Calculated properties

We ran LDA on monoclinic P21/c Hf0.5Zr0.5O2 doped with 3.12% C on the cation sites (σ = 0, single SQS configuration, Zr16Hf15CO64) (remark: not checked against measurements) and found that its energy relative to the polar Pca21 phase is -45.2 meV per formula unit.
When charge-compensated Mg-doped tetragonal ZrO2 (P42/nmc) with Mg on 9.38% of cation sites and vacancies on 4.69% of O sites (σ = 0, single SQS configuration, Zr29Mg3O61) is calculated with r²SCAN+rVV10 (remark: this method missed its lab check; a more distorted form of the stress-free polar phase is lower), the energy relative to the polar Pca21 phase is -42.8 meV per formula unit.
We ran r²SCAN+rVV10 on Y/Nb co-substituted HfO2 (monoclinic, P21/c) with cation fractions of 3.12% and 3.12%, respectively (σ = 0, single SQS configuration, Hf30YNbO64) (remark: not checked against measurements) and found that its energy relative to the polar Pca21 phase is -40.5 meV per formula unit.
When the non-polar Pbcn phase of HfO2 with 6.25% of the cations replaced by Y and 6.25% by Nb (σ = 0, single SQS configuration, Hf28Y2Nb2O64) is calculated with LDA (remark: not checked against measurements), the energy relative to the polar Pca21 phase is 119.5 meV per formula unit.
We ran LDA on the antipolar Pbca phase of ZrO2 with La and Ta substituted on 12.5% and 12.5% of the cation sites, respectively (σ = 0, single SQS configuration, Zr24La4Ta4O64) (remark: not checked against measurements; the polar phase is strongly distorted) and found that its energy relative to the polar Pca21 phase is -3.2 meV per formula unit.
When monoclinic P21/c Hf0.5Zr0.5O2 doped with 3.12% Ge on the cation sites (σ = 0, single SQS configuration, Zr16Hf15GeO64) is calculated with LDA (remark: not checked against measurements), the energy relative to the polar Pca21 phase is -41.5 meV per formula unit.
We ran HSE06 on r²SCAN+rVV10 geometries on sub-stoichiometric tetragonal ZrO2 (P42/nmc) with 4.69% uncompensated vacancies on O sites (fully relaxed Zr32O61 supercell) (remark: the same calculation in r2SCAN+rVV10 missed its lab check) and found that its energy relative to the polar Pca21 phase is 17.7 meV per formula unit.
When non-polar orthorhombic (Pbcn) HfO2 with Zr on 50% of the cation sites, with the dopants filling adjacent cation planes in turn, normal to the polar phase's a axis (fully relaxed Hf16Zr16O64 supercell) is calculated with HSE06 on r²SCAN+rVV10 geometries (remark: not checked against measurements), the energy relative to the polar Pca21 phase is 19.2 meV per formula unit.
When monoclinic (P21/c) HfO2 with La on 3.12% of the cation sites, Al on 3.12% of the cation sites and compensating vacancies on 1.56% of the O sites (stress-free, one quasi-random Hf30LaAlO63 cell) is calculated with LDA (remark: not checked against measurements), the energy relative to the polar Pca21 phase is -29.8 meV per formula unit.
We ran HSE06 on r²SCAN+rVV10 geometries on O-deficient, Co-doped monoclinic Hf0.5Zr0.5O2 (P21/c), 9.38% of cation sites holding Co and 4.69% of O sites empty for charge neutrality (σ = 0, single SQS configuration, Zr15Hf14Co3O61) (remark: not checked against measurements) and found that its energy relative to the polar Pca21 phase is -60.7 meV per formula unit.
We ran r²SCAN+rVV10 on monoclinic (P21/c) HfO2 with Al on 6.25% of the cation sites and Nb on 6.25% of the cation sites (stress-free, one quasi-random Hf28Al2Nb2O64 cell) (remark: not checked against measurements) and found that its energy relative to the polar Pca21 phase is -45.1 meV per formula unit.
We ran r²SCAN+rVV10 on O-deficient, Ba-doped monoclinic ZrO2 (P21/c), 9.38% of cation sites holding Ba and 4.69% of O sites empty for charge neutrality (σ = 0, single SQS configuration, Zr29Ba3O61) (remark: not checked against measurements; the polar phase is strongly distorted) and found that its energy relative to the polar Pca21 phase is 13.6 meV per formula unit.
When O-deficient, Ni-doped monoclinic Hf0.5Zr0.5O2 (P21/c), 9.38% of cation sites holding Ni and 4.69% of O sites empty for charge neutrality (σ = 0, single SQS configuration, Zr15Hf14Ni3O61) is calculated with HSE06 on r²SCAN+rVV10 geometries (remark: not checked against measurements), the energy relative to the polar Pca21 phase is -57.7 meV per formula unit.
When tetragonal (P42/nmc) Hf0.5Zr0.5O2 with Sc on 12.5% of the cation sites and compensating vacancies on 3.12% of the O sites (stress-free, one quasi-random Hf14Zr14Sc4O62 cell) is calculated with HSE06 on r²SCAN+rVV10 geometries (remark: the same calculation in r2SCAN+rVV10 missed its lab check), the energy relative to the polar Pca21 phase is 9.6 meV per formula unit.
When Y/Ta co-substituted ZrO2 (monoclinic, P21/c) with cation fractions of 6.25% and 6.25%, respectively (σ = 0, single SQS configuration, Zr28Y2Ta2O64) is calculated with r²SCAN+rVV10 (remark: not checked against measurements), the energy relative to the polar Pca21 phase is -28.4 meV per formula unit.
We ran PBEsol on antipolar orthorhombic (Pbca) ZrO2 with Al on 6.25% of the cation sites and compensating vacancies on 1.56% of the O sites (stress-free, one quasi-random Zr30Al2O63 cell) (remark: not checked against measurements) and found that its energy relative to the polar Pca21 phase is 7.9 meV per formula unit.
When the antipolar Pbca phase of HfO2 with La and Ta substituted on 12.5% and 12.5% of the cation sites, respectively (σ = 0, single SQS configuration, Hf24La4Ta4O64) is calculated with PBEsol (remark: not checked against measurements; the polar phase is strongly distorted), the energy relative to the polar Pca21 phase is -7.5 meV per formula unit.
We ran HSE06 on r²SCAN+rVV10 geometries on cation-anion co-doped Hf0.5Zr0.5O2 (Sc on 6.25% of metal sites, F on 3.12% of anion sites) in the antipolar orthorhombic Pbca phase (σ = 0, single SQS configuration, Hf15Zr15Sc2O62F2) (remark: not checked against measurements) and found that its energy relative to the polar Pca21 phase is -9.1 meV per formula unit.
When charge-compensated Zn-doped tetragonal ZrO2 (P42/nmc) with Zn on 3.12% of cation sites and vacancies on 1.56% of O sites (σ = 0, single SQS configuration, Zr31ZnO63) is calculated with PBEsol (remark: the same calculation in r2SCAN+rVV10 missed its lab check), the energy relative to the polar Pca21 phase is 12.0 meV per formula unit.
We ran HSE06 on r²SCAN+rVV10 geometries on Gd/Ta co-substituted HfO2 (monoclinic, P21/c) with cation fractions of 3.12% and 3.12%, respectively (σ = 0, single SQS configuration, Hf30GdTaO64) (remark: not checked against measurements) and found that its energy relative to the polar Pca21 phase is -63.7 meV per formula unit.
We ran HSE06 on r²SCAN+rVV10 geometries on tetragonal (P42/nmc) Hf0.5Zr0.5O2 doped with Ge on 6.25% of the cation sites, plus uncompensated vacancies on 3.12% of the O sites (σ = 0, single SQS configuration, Hf15Zr15Ge2O62) (remark: the same calculation in r2SCAN+rVV10 missed its lab check) and found that its energy relative to the polar Pca21 phase is 10.4 meV per formula unit.
When antipolar orthorhombic (Pbca) HfO2 with C on 6.25% of the cation sites (stress-free, one quasi-random Hf30C2O64 cell) is calculated with LDA (remark: not checked against measurements), the energy relative to the polar Pca21 phase is -8.7 meV per formula unit.
When monoclinic (P21/c) ZrO2 with Sc on 12.5% of the cation sites and compensating vacancies on 3.12% of the O sites (stress-free, one quasi-random Zr28Sc4O62 cell) is calculated with LDA (remark: not checked against measurements; the polar phase is strongly distorted), the energy relative to the polar Pca21 phase is -27.7 meV per formula unit.
When the antipolar Pbca phase of ZrO2 with Lu and Ta substituted on 3.12% and 3.12% of the cation sites, respectively (σ = 0, single SQS configuration, Zr30LuTaO64) is calculated with r²SCAN+rVV10 (remark: not checked against measurements), the energy relative to the polar Pca21 phase is -14.4 meV per formula unit.
When monoclinic (P21/c) Hf0.5Zr0.5O2 with Ca on 3.12% of the cation sites and compensating vacancies on 1.56% of the O sites (stress-free, one quasi-random Zr16Hf15CaO63 cell) is calculated with HSE06 on r²SCAN+rVV10 geometries (remark: not checked against measurements), the energy relative to the polar Pca21 phase is -59.7 meV per formula unit.
We ran PBEsol on baddeleyite-type (P21/c) ZrO2 with Si substituting 6.25% of the cations and uncompensated vacancies on 3.12% of the O sites (σ = 0, single SQS configuration, Zr30Si2O62) (remark: not checked against measurements) and found that its energy relative to the polar Pca21 phase is -34.1 meV per formula unit.
When antipolar orthorhombic (Pbca) ZrO2 with Lu on 6.25% of the cation sites and Nb on 6.25% of the cation sites (stress-free, one quasi-random Zr28Lu2Nb2O64 cell) is calculated with r2SCAN (remark: not checked against measurements), the energy relative to the polar Pca21 phase is -8.9 meV per formula unit.
When O-deficient, Zn-doped monoclinic HfO2 (P21/c), 9.38% of cation sites holding Zn and 4.69% of O sites empty for charge neutrality (σ = 0, single SQS configuration, Hf29Zn3O61) is calculated with r²SCAN+rVV10 (remark: not checked against measurements), the energy relative to the polar Pca21 phase is -28.6 meV per formula unit.
When Lu/Ta co-substituted ZrO2 (monoclinic, P21/c) with cation fractions of 12.5% and 12.5%, respectively (σ = 0, single SQS configuration, Zr24Lu4Ta4O64) is calculated with LDA (remark: not checked against measurements), the energy relative to the polar Pca21 phase is -31.1 meV per formula unit.
We ran r²SCAN+rVV10 on the antipolar Pbca phase of HfO2 with La and W substituted on 6.25% and 3.12% of the cation sites, respectively (σ = 0, single SQS configuration, Hf29La2WO64) (remark: not checked against measurements) and found that its energy relative to the polar Pca21 phase is -19.9 meV per formula unit.
When antipolar orthorhombic (Pbca) ZrO2 with La on 6.25% of the cation sites, Ce on 3.12% of the cation sites and compensating vacancies on 1.56% of the O sites (stress-free, one quasi-random Zr29La2CeO63 cell) is calculated with LDA (remark: not checked against measurements), the energy relative to the polar Pca21 phase is -4.1 meV per formula unit.
We ran LDA on P42/nmc tetragonal Hf0.5Zr0.5O2 containing 12.5% yttrium and 12.5% niobium on the metal sites (σ = 0, single SQS configuration, Hf12Zr12Y4Nb4O64) (remark: the same calculation in r2SCAN+rVV10 missed its lab check) and found that its energy relative to the polar Pca21 phase is -10.7 meV per formula unit.